With TASK, we obtain for V_O with added N near the a-Al₂O₃/a-InGaZnO₄ interface (1.5 Å into the a-InGaZnO₄ from interface 1) (remark: one site in one model; the glass itself may hold the carrier; the passivant doesn't stay bonded at the defect; the defect moves or rebonds away from this site; its depth differs with its charge; the same calculation in HSE06 missed its lab check) a +4/+2 CTL referenced to the VBM of amorphous InGaZnO₄ of 0.80 eV.

Calculations on an O vacancy near the interface of amorphous SiO2 on amorphous InGaZnO4 (5.6 Å into the amorphous SiO2 from interface 2, at a site bonded to 2 Si) with TASK (remark: one site in one model; not converged with the cell's size; the same calculation in HSE06 missed its lab check) yield a +2/0 CTL referenced to the VBM of amorphous InGaZnO₄ of 1.41 eV.